Within HSE06, a N interstitial defect (N_i) in baddeleyite-type hafnium oxide (charge 0, spin 1/2, about C1 symmetry, nucleus: O with 3 Hf at 2.04 to 2.10 Å, 3.7 Å from the atom with the most spin) is found to have a principal ¹⁷O hyperfine value (smallest in size) of -0.70 MHz, a principal ¹⁷O hyperfine value (middle in size) of -0.78 MHz, a principal ¹⁷O hyperfine value (largest in size) of -4.35 MHz and a core-polarization part of the isotropic ¹⁷O hyperfine coupling of 0.77 MHz. Within HSE06, the C-N pair (CO–NO) in alpha-quartz silica in P3221 (charge 0, spin 1/2, about C1 symmetry, nucleus: O with 2 Si at 1.61 to 1.62 Å, 2.75 Å from the atom with the most spin) is found to have a principal ¹⁷O hyperfine value (smallest in size) of -1.74 MHz, a principal ¹⁷O hyperfine value (middle in size) of -1.83 MHz, a principal ¹⁷O hyperfine value (largest in size) of -12.0 MHz and a core-polarization part of the isotropic ¹⁷O hyperfine coupling of 2.52 MHz.